Simulation summary

crystal & space group & case & functional & Bader charge of the Mo atom in charge state 0 [e] \\
\hline
rhombohedral Bi2Te3 & R-3m & Mo on Bi's site & r2SCAN+rVV10 & 0.94 \\